Relaxed structures from a DFT study of Al on In's site next to N on O's site in In2O3 (Ia-3)

They can include metastable forms, forms that only their symmetry keeps from distorting, and reference structures, such as a clean host or a free molecule. Many lattices were held, and may come from another functional. Learned potentials proposed many of the starting structures, and made any amorphous part.

A supercell with the defect (1 Al, 31 In, 1 N and 47 O atoms, net moment 1 μB), relaxed in r2SCAN:
80
Lattice="0 10.157 0 0 0 -10.157 -10.157 0 0" pbc="T T T"
In -5.085 5.086 -10.152
In -2.526 2.185 -10.115
In -7.636 2.849 -10.148
In -5.08 10.155 -10.149
O -1.289 8.871 -9.325
O -6.461 1.352 -9.182
O -3.651 3.737 -9.173
O -8.729 6.451 -9.199
O -0.832 1.302 -8.957
O -8.891 9.339 -8.857
O -9.198 3.674 -8.811
O -4.104 6.52 -8.82
O -6.092 8.734 -8.814
O -3.698 0.962 -8.724
O -6.432 4.111 -8.733
O -1.339 6.075 -8.739
In -10.126 7.657 -8.012
In -5.073 2.548 -7.948
In -2.141 10.114 -7.686
In -7.298 0.01 -7.645
In -7.964 5.089 -7.611
In -2.877 5.095 -7.616
In -10.149 2.511 -7.317
In -5.088 7.625 -7.277
O -8.811 0.962 -6.495
O -1.332 4.1 -6.522
O -6.419 6.051 -6.499
O -0.951 8.73 -6.46
O -3.722 9.189 -6.524
O -6.049 1.423 -6.418
O -4.105 3.657 -6.412
O -9.188 6.52 -6.43
O -1.417 1.336 -6.118
O -8.734 3.728 -6.051
O -6.516 8.826 -6.051
O -3.657 6.421 -6.046
In -10.148 0.001 -5.086
In -5.076 0 -5.078
In -7.612 2.195 -5.067
In -2.525 2.871 -5.088
In -10.155 5.075 -5.078
In -5.078 5.079 -5.074
In -7.621 7.28 -5.066
In -2.535 7.963 -5.096
O -3.642 1.333 -4.107
O -6.501 3.74 -4.105
O -1.422 6.424 -4.114
O -8.727 8.821 -4.07
O -9.182 1.427 -3.718
O -0.963 3.64 -3.727
O -3.735 4.104 -3.656
O -6.049 6.501 -3.735
O -4.104 8.733 -3.727
O -1.335 9.191 -3.7
O -6.419 0.969 -3.631
O -8.822 6.052 -3.639
In -5.066 2.537 -2.876
In -0.006 7.644 -2.861
In -7.998 0.031 -2.489
In -7.286 5.064 -2.531
In -2.193 5.066 -2.547
In -2.871 10.137 -2.516
In -5.091 7.61 -2.19
In -0.032 2.473 -2.145
N -1.191 0.738 -1.384
O -8.83 4.057 -1.423
O -3.73 6.041 -1.421
O -0.956 6.473 -1.354
O -6.446 9.196 -1.426
O -4.071 1.439 -1.314
O -6.053 3.643 -1.331
O -9.319 8.834 -1.265
O -6.527 6.426 -0.967
O -1.447 3.708 -0.944
O -3.701 8.795 -0.945
O -8.786 1.24 -0.81
In 0 5.075 -0.002
In -2.511 7.298 -0.011
In -7.661 8.007 -0.029
Al -10.117 10.122 -0.001

A supercell with the defect (1 Al, 31 In, 1 N and 47 O atoms, net moment 1 μB), relaxed in HSE06:
80
Lattice="0 10.157 0 0 0 -10.157 -10.157 0 0" pbc="T T T"
In -5.088 5.089 -10.152
In -5.077 -0.001 -10.148
In -2.533 2.197 -10.101
In -7.636 2.85 -10.146
O -1.295 8.869 -9.321
O -6.455 1.353 -9.176
O -3.656 3.745 -9.161
O -8.731 6.454 -9.193
O -0.846 1.31 -8.954
O -8.888 9.334 -8.856
O -9.193 3.678 -8.809
O -4.1 6.522 -8.821
O -6.093 8.739 -8.815
O -3.698 0.971 -8.718
O -6.432 4.108 -8.732
O -1.34 6.077 -8.744
In -10.13 7.657 -8.015
In -5.075 2.55 -7.942
In -2.141 10.118 -7.683
In -7.297 0.013 -7.644
In -7.963 5.091 -7.61
In -2.875 5.096 -7.614
In -10.146 2.512 -7.314
In -5.089 7.626 -7.28
O -8.81 0.968 -6.493
O -1.331 4.094 -6.522
O -6.417 6.056 -6.497
O -0.956 8.732 -6.468
O -3.723 9.181 -6.525
O -6.055 1.424 -6.414
O -4.099 3.658 -6.408
O -9.182 6.521 -6.429
O -1.411 1.335 -6.114
O -8.733 3.731 -6.054
O -3.657 6.419 -6.053
O -6.516 8.827 -6.058
In -5.075 0 -5.078
In -7.611 2.197 -5.063
In -2.526 2.868 -5.086
In -10.156 5.074 -5.078
In -5.078 5.078 -5.073
In -7.621 7.282 -5.067
In -2.535 7.959 -5.1
In -10.145 10.154 -5.088
O -3.642 1.331 -4.1
O -6.501 3.741 -4.097
O -1.423 6.418 -4.111
O -8.727 8.82 -4.069
O -9.174 1.423 -3.717
O -0.97 3.638 -3.728
O -3.738 4.097 -3.655
O -6.055 6.499 -3.736
O -4.099 8.733 -3.729
O -1.333 9.177 -3.712
O -6.415 0.975 -3.627
O -8.823 6.056 -3.64
In -5.065 2.536 -2.871
In -0.008 7.64 -2.862
In -7.997 0.028 -2.489
In -7.288 5.064 -2.531
In -2.197 5.063 -2.547
In -2.868 10.132 -2.521
In -5.094 7.61 -2.193
In -0.029 2.476 -2.149
N -1.181 0.733 -1.405
O -8.832 4.057 -1.419
O -3.734 6.046 -1.421
O -0.965 6.467 -1.355
O -6.447 9.191 -1.423
O -4.056 1.44 -1.31
O -6.058 3.642 -1.329
O -9.311 8.829 -1.27
O -6.53 6.425 -0.974
O -3.705 8.796 -0.953
O -1.448 3.7 -0.949
O -8.781 1.246 -0.818
In -0.001 5.074 -0.002
In -2.514 7.298 -0.015
In -7.661 8.008 -0.027
Al -10.117 10.123 -0.001

A supercell with the defect (1 Al, 31 In, 1 N and 47 O atoms, net moment 1 μB), relaxed in PBEsol:
80
Lattice="0 10.157 0 0 0 -10.157 -10.157 0 0" pbc="T T T"
In -5.082 10.154 -10.151
In -2.517 2.172 -10.132
In -7.637 2.851 -10.149
O -1.293 8.871 -9.322
O -6.463 1.351 -9.181
O -3.645 3.726 -9.179
O -8.729 6.449 -9.196
O -0.826 1.302 -8.944
O -8.89 9.333 -8.853
O -9.193 3.677 -8.809
O -4.101 6.513 -8.821
O -6.09 8.735 -8.816
O -3.696 0.962 -8.729
O -6.428 4.106 -8.736
O -1.338 6.078 -8.74
In -5.067 2.544 -7.953
In -10.127 7.656 -8.011
In -2.142 10.115 -7.683
In -7.295 0.009 -7.643
In -7.962 5.089 -7.612
In -2.876 5.09 -7.62
In -10.147 2.516 -7.311
In -5.086 7.623 -7.279
O -8.808 0.967 -6.492
O -1.331 4.097 -6.52
O -6.418 6.053 -6.497
O -0.954 8.731 -6.457
O -3.722 9.186 -6.523
O -6.049 1.421 -6.42
O -4.1 3.659 -6.416
O -9.185 6.519 -6.43
O -1.414 1.336 -6.115
O -8.734 3.729 -6.053
O -3.656 6.421 -6.051
O -6.513 8.825 -6.055
In -10.145 0.002 -5.086
In -5.074 0 -5.077
In -7.611 2.195 -5.067
In -2.525 2.872 -5.086
In -10.155 5.075 -5.078
In -5.077 5.079 -5.076
In -7.621 7.28 -5.067
In -2.537 7.964 -5.096
O -3.641 1.333 -4.102
O -6.5 3.74 -4.104
O -1.42 6.427 -4.112
O -8.728 8.821 -4.07
O -9.182 1.427 -3.715
O -0.965 3.642 -3.726
O -3.735 4.102 -3.66
O -6.052 6.499 -3.735
O -4.097 8.737 -3.725
O -1.332 9.191 -3.698
O -6.421 0.97 -3.635
O -8.822 6.056 -3.64
In -5.069 2.538 -2.879
In -0.005 7.644 -2.862
In -8.001 0.031 -2.49
In -7.287 5.065 -2.531
In -2.193 5.068 -2.547
In -2.864 10.14 -2.51
In -5.092 7.61 -2.191
In -0.041 2.471 -2.141
N -1.212 0.764 -1.355
O -8.832 4.055 -1.422
O -3.731 6.045 -1.421
O -0.961 6.476 -1.354
O -6.449 9.192 -1.426
O -4.085 1.436 -1.318
O -6.059 3.644 -1.334
O -9.321 8.833 -1.264
O -6.526 6.425 -0.969
O -1.448 3.722 -0.945
O -3.702 8.795 -0.948
O -8.791 1.238 -0.812
In -5.082 5.081 0.001
In 0 5.077 -0.002
In -2.513 7.296 -0.011
In -7.661 8.007 -0.028
Al -10.124 10.123 -0.001

A supercell with the defect (1 Al, 31 In, 1 N and 47 O atoms, net moment 1 μB), relaxed in RPBE:
80
Lattice="0 10.157 0 0 0 -10.157 -10.157 0 0" pbc="T T T"
In -5.081 5.081 -10.156
In -2.515 2.169 -10.125
In -7.638 2.85 -10.15
In -5.082 10.154 -10.149
O -1.296 8.879 -9.335
O -6.47 1.347 -9.183
O -3.633 3.734 -9.181
O -8.715 6.444 -9.202
O -0.816 1.308 -8.957
O -9.197 3.668 -8.816
O -4.103 6.527 -8.828
O -6.091 8.721 -8.822
O -8.899 9.345 -8.847
O -3.701 0.958 -8.716
O -6.422 4.111 -8.725
O -1.329 6.077 -8.728
In -5.067 2.545 -7.952
In -10.12 7.661 -8.015
In -2.138 10.108 -7.688
In -7.296 0.007 -7.644
In -7.963 5.09 -7.612
In -2.875 5.092 -7.62
In -10.149 2.513 -7.315
In -5.087 7.624 -7.278
O -8.814 0.963 -6.501
O -1.323 4.1 -6.533
O -6.412 6.049 -6.507
O -0.948 8.719 -6.451
O -3.728 9.191 -6.536
O -6.045 1.431 -6.414
O -4.103 3.648 -6.409
O -9.189 6.532 -6.425
O -1.428 1.328 -6.116
O -6.526 8.832 -6.052
O -8.725 3.734 -6.05
O -3.646 6.415 -6.046
In -10.146 0.003 -5.086
In -5.074 -0.001 -5.077
In -7.611 2.194 -5.067
In -2.524 2.871 -5.088
In -10.154 5.075 -5.079
In -5.077 5.079 -5.075
In -7.622 7.28 -5.066
In -2.536 7.966 -5.096
O -3.628 1.326 -4.105
O -6.51 3.745 -4.107
O -1.43 6.422 -4.116
O -8.716 8.83 -4.071
O -9.187 1.441 -3.72
O -0.96 3.629 -3.731
O -6.049 6.508 -3.741
O -4.102 8.725 -3.731
O -1.329 9.198 -3.687
O -6.415 0.965 -3.622
O -3.74 4.105 -3.649
O -8.829 6.052 -3.628
In -5.067 2.537 -2.879
In -0.004 7.646 -2.862
In -8.003 0.037 -2.486
In -7.287 5.063 -2.53
In -2.191 5.068 -2.548
In -2.867 10.141 -2.507
In -5.093 7.609 -2.19
In -0.046 2.467 -2.138
N -1.202 0.746 -1.361
O -8.839 4.054 -1.435
O -3.736 6.04 -1.431
O -0.956 6.483 -1.35
O -6.443 9.197 -1.438
O -4.084 1.447 -1.31
O -6.055 3.631 -1.327
O -9.332 8.828 -1.256
O -6.538 6.419 -0.965
O -1.459 3.724 -0.942
O -3.694 8.799 -0.943
O -8.787 1.229 -0.798
In 0.001 5.076 -0.003
In -2.51 7.296 -0.01
In -7.665 8.01 -0.035
Al -10.123 10.125 -0.002
